formula; space group; functional; remark; energy of mixing ΔE_mix (reference states: SrCaF₄ and SrMgF₄, both in space group P4/mmm) [meV atom⁻¹]
strontium calcium magnesium fluoride (Sr₂CaMgF₈); I4/mmm; r2SCAN; doubtful: the cell and its end members may not have kept one structure; 3.906